Calculated properties

| crystal | case | theory | remark | result |
|---|---|---|---|---|
| α-cristobalite SiO2(101) surface with 4.9 single silanols/nm² | etch step (*O)3SnF + H2O(g) → (*O)2SnF(OH)···*OH (H2O adding across the Sn-O back bond; Sn in place of the reacting Si atom), computational cell spanning 1.63 nm² in the surface plane | r²SCAN+rVV10 | not checked against measurements | energy of adsorption before reaction (negative = favourable) -1.05 eV; E_rxn (product minus isolated reactants) -0.72 eV; energy of reaction from isolated reactants to product at the most favorable site sampled -0.77 eV |
| Cl-terminated Si(001)-(2×1) stepped surface whose SB step edges are rebonded | reaction H(g) + Cl* → HCl(g) (abstraction by a radical) at a surface Si atom that is rebonded to a step, cell cross-section 4.73 nm² parallel to the surface | HSE06-D3(BJ)//r²SCAN+rVV10 | not checked against measurements | ΔE_ads before reaction (negative if bound) -0.03 eV; ΔE_rxn from the separated reactants to the separated products -0.33 eV; pre-desorption reaction energy, from separated reactants to adsorbed products -0.50 eV; desorption energy of the gas-phase product 0.17 eV |